Hf2GeSi3N8 (No. 8) was studied in PBE (remark: doubtful: the cell and its end members may not have kept one structure), where its mixing energy relative to Ge3Si3N8 and Hf3Si3N8 in the Imm2 structure equals 69.41 meV per atom.